First-principles data

| formula | symmetry | functional | volume [Å³ per atom] |
|---|---|---|---|
| HfCaN2 | I-42d | r2SCAN | 16 |